Calculated properties

monoclinic TiVSn2S8 (P2/m), +1% biaxial strain in the (001) plane by r2SCAN+D3(BJ) → net magnetic moment 0.08 μB per atom
tetragonal WRh2Al (P4/mmm), +2% biaxial strain in the (100) plane by vdW-DF-cx → density of states within about 0.2 eV of the Fermi level 0.352 states/eV per atom, mean Fermi velocity 5.502 10⁵ m/s
hexagonal Ta2Co3Si (P6_3/mmc) by MACE-MPA-0 (machine-learned potential) → volume 12.8 Å³ per atom
beta-Mg2V2O7, +3% biaxial strain in the (001) plane by r²SCAN → energy relative to the unstrained cell 10.37 meV/atom, mean in-plane stress, positive in tension 3.908 GPa
monoclinic Cs3Nb2S11 (C2/c) by PBEsol → lowest optical phonon at the zone centre (negative if imaginary) 20.81 cm⁻¹
cubic RbUO3 (Pm-3m) by PBEsol → calculated band gap 0.30 eV
NbSiSe (P4/nmm) by HSE06 → calculated band gap 0.00 eV
FeCo9Pt2 (P3m1) by PBEsol → formation energy 0.05 eV per atom